According to r²SCAN+rVV10, B1 N1 (P6̄m2) has a cell parameter a of 2.500 angstrom, a density ρ of 2.340 g cm⁻³, a mean NN distance of 1.444 angstrom and a mean spacing of neighbouring layers of 3.254 angstrom. As measured, it has a = 2.504, c = 6.661 Å (α, hexagonal). As measured, B1 N1 (hexagonal B12) has a density of 2.25 g/cm³ (X-ray density).
According to DFT (r2SCAN), a sheet of ZrSn2S6 has a cell parameter a of 3.672 angstrom, a cell parameter along the b axis of 19.21 angstrom and a thickness t measured between outermost atomic centres of 2.942 angstrom.